Ti₅Si₄ (Pnma) (at 600 K) was studied in r2SCAN, where its median free path ℓ of the phonons that carry heat equals 22 nm, its median phonon group velocity (heat-carrying modes) equals 4.4 km/s and its median phonon scattering time for heat-carrying modes equals 4.6 ps.
Y₆IrO₁₂ (R3̄) (at 600 K) was studied in r2SCAN, where its median free path ℓ of the phonons that carry heat equals 20 nm, its median phonon group velocity (heat-carrying modes) equals 3.3 km/s and its median phonon scattering time for heat-carrying modes equals 5.6 ps.
Within r2SCAN, Tl₂Zr₃OF₁₂ (R3̄m) (at 300 K) is found to have a median free path ℓ of the phonons that carry heat of 1.9 nm, a median phonon group velocity (heat-carrying modes) of 1.2 km/s and a median phonon scattering time for heat-carrying modes of 1.4 ps.
CuVO₃F (P1̄) (at 600 K) was studied in r2SCAN, where its median free path ℓ of the phonons that carry heat equals 6.0 nm, its median phonon group velocity (heat-carrying modes) equals 3.3 km/s and its median phonon scattering time for heat-carrying modes equals 1.7 ps.
calcium metatantalate (C2/m) (at 600 K) was studied in r2SCAN, where its median free path ℓ of the phonons that carry heat equals 13 nm, its median phonon group velocity (heat-carrying modes) equals 2.6 km/s and its median phonon scattering time for heat-carrying modes equals 4.8 ps.
Zn₂Si₂As₃P (C2) (at 600 K) was studied in r2SCAN, where its median free path ℓ of the phonons that carry heat equals 140 nm, its median phonon group velocity (heat-carrying modes) equals 3.1 km/s and its median phonon scattering time for heat-carrying modes equals 41 ps.
Within r2SCAN, orthorhombic-I hafnium(IV) oxide (at 600 K) is found to have a median free path ℓ of the phonons that carry heat of 25 nm, a median phonon group velocity (heat-carrying modes) of 3.0 km/s and a median phonon scattering time for heat-carrying modes of 8.2 ps.
Within r2SCAN, Zn3BeS4 (I-42m) (at 300 K) is found to have a median free path ℓ of the phonons that carry heat of 240 nm, a median phonon group velocity (heat-carrying modes) of 3.2 km/s and a median phonon scattering time for heat-carrying modes of 73 ps.
Rb₂NaVOF₅ (I4mm) (at 300 K) was studied in r2SCAN+U, where its median free path ℓ of the phonons that carry heat equals 20 nm, its median phonon group velocity (heat-carrying modes) equals 2.4 km/s and its median phonon scattering time for heat-carrying modes equals 7.8 ps.
Ge₃Si (P4̄m2) (at 300 K) was studied in r2SCAN, where its median free path ℓ of the phonons that carry heat equals 440 nm, its median phonon group velocity (heat-carrying modes) equals 2.9 km/s and its median phonon scattering time for heat-carrying modes equals 130 ps.
Sr₂Ag(PO₄)₂ (C2/m) (at 600 K) was studied in r2SCAN, where its median free path ℓ of the phonons that carry heat equals 5.7 nm, its median phonon group velocity (heat-carrying modes) equals 2.6 km/s and its median phonon scattering time for heat-carrying modes equals 2.1 ps.
cerous phosphate (P6₂22) (at 600 K) was studied in r2SCAN+U, where its median free path ℓ of the phonons that carry heat equals 13 nm, its median phonon group velocity (heat-carrying modes) equals 2.9 km/s and its median phonon scattering time for heat-carrying modes equals 3.8 ps.